DFT results

Within LDA (VWN), a (10-10) film of CrTe (about 10 Å thick, with S for the outermost Te) is found to have a density of states within about 0.2 eV of the Fermi level of 0.732 states/eV per atom, a spin polarisation near the Fermi level of 36.88 % and a largest spin moment on one atom of 3.440 μB.

Within DFT-PBEsol, a (100) slab of VNbO4 [I-4m2] (5.8 Å thick layer) (remark: doubtful) is found to have a density of states within about 0.2 eV of the Fermi level of 0.261 states/eV per atom and a spin polarisation near the Fermi level of 60.97 %.

Within rSCAN, a (11-20) film of titanium (film thickness ~9 Å) (remark: doubtful) is found to have a density of states within about 0.2 eV of the Fermi level of 0.827 states/eV per atom.

A (11-20) slab of L11 CuNi (8.7 Å thick layer) was studied in DFT (LDA), where its density of states within about 0.2 eV of the Fermi level equals 1.094 states/eV per atom.

Within DFT-PBE, a (100) slab of rutile tungsten dioxide (12.5 Å thick layer) is found to have a density of states within about 0.2 eV of the Fermi level of 0.291 states/eV per atom.

HfZr [P-6m2] was studied in DFT (r2SCAN), where its density of states within about 0.2 eV of the Fermi level equals 0.756 states/eV per atom and its mean Fermi velocity equals 3.715 10⁵ m/s.

A (100) slab of B27 titanium monosilicide (13.1 Å thick layer) was studied in DFT-PBE, where its density of states within about 0.2 eV of the Fermi level equals 0.549 states/eV per atom.

A (311) slab of face-centered cubic rhodium (17.1 Å thick layer) was studied in DFT-PBEsol, where its density of states within about 0.2 eV of the Fermi level equals 1.462 states/eV per atom.

face-centered cubic palladium was studied in PW91, where its density of states within about 0.2 eV of the Fermi level equals 2.117 states/eV per atom and its mean Fermi velocity equals 2.937 10⁵ m/s.

Within DFT-PBEsol, the (001) surface of NiFe [Pmma] (4.3 Å film) is found to have a density of states within about 0.2 eV of the Fermi level of 0.699 states/eV per atom, a spin polarisation near the Fermi level of -48.95 % and a largest spin moment on one atom of 2.812 μB.

A (10-10) slab of alpha-nickel(II) sulfide (6.0 Å thick layer) was studied in DFT (r2SCAN) (remark: doubtful), where its density of states within about 0.2 eV of the Fermi level equals 0.472 states/eV per atom.

A (110) slab of TlBi [F-43m] (9.9 Å thick layer) was studied in DFT-PBE (remark: doubtful), where its density of states within about 0.2 eV of the Fermi level equals 0.151 states/eV per atom.

A (001) slab of orthorhombic copper(II) sulfide [Cmcm] (13.7 Å thick layer) was studied in DFT-PBEsol, where its density of states within about 0.2 eV of the Fermi level equals 0.226 states/eV per atom.

Within DFT-PBE, a (11-20) slab of MoRu [P-6m2] (5.5 Å thick layer) is found to have a density of states within about 0.2 eV of the Fermi level of 1.143 states/eV per atom.

Within PW91, the (001) surface of tetragonal WSi2 [I4/mmm] (11.7 Å film) is found to have a density of states within about 0.2 eV of the Fermi level of 0.500 states/eV per atom.

Within DFT-PBE, a sheet of Ta2PdS6 [C2/m] (2L) (remark: doubtful: the k-mesh, or the interpolation on it, may be too coarse) is found to have a density of states within about 0.2 eV of the Fermi level of 0.144 states/eV per atom.

Au3Cu [Pm-3m] was studied in RPBE, where its density of states within about 0.2 eV of the Fermi level equals 0.316 states/eV per atom and its mean Fermi velocity equals 8.376 10⁵ m/s.

TaCo2Cu [P3m1] was studied in DFT-PBEsol, where its density of states within about 0.2 eV of the Fermi level equals 0.962 states/eV per atom, its mean Fermi velocity equals 2.840 10⁵ m/s, its spin polarisation near the Fermi level equals -47.22 % and its largest spin moment on one atom equals 1.719 μB.

Within DFT (LDA), a sheet of 2H-tantalum disulfide (1 ML) is found to have a density of states within about 0.2 eV of the Fermi level of 0.754 states/eV per atom.

hcp Li [P63/mmc] was studied in DFT-PBE, where its density of states within about 0.2 eV of the Fermi level equals 0.492 states/eV per atom and its mean Fermi velocity equals 7.675 10⁵ m/s.

Within revPBE, a (001) slab of B1 yttrium antimonide (9.3 Å thick layer) is found to have a density of states within about 0.2 eV of the Fermi level of 0.117 states/eV per atom.

HfCoNiSi2 [I-4m2] was studied in DFT (LDA), where its density of states within about 0.2 eV of the Fermi level equals 0.749 states/eV per atom and its largest spin moment on one atom equals 0.000 μB.

Within DFT-PBEsol, a (110) slab of YVRu2 [P4/mmm] (6.5 Å thick layer) is found to have a density of states within about 0.2 eV of the Fermi level of 0.863 states/eV per atom.

Within DFT-PBEsol, a (100) slab of TiNbGe2Si2 [C2] (6.4 Å thick layer) is found to have a density of states within about 0.2 eV of the Fermi level of 0.567 states/eV per atom.